Calculations on (1,3-cyclohexadiene)(p-cymene)ruthenium adsorbed on TiN(111) terminated by a full O overlayer where the next N plane would sit, with one H per three O (0.93 nm² supercell, gas pressure 10 Pa) with transition-state theory on r²SCAN+rVV10 (remark: not checked against measurements; crowded by its periodic images) yield a log10 θeq of the intact molecule at 250 °C, neglecting reactions of -2.3.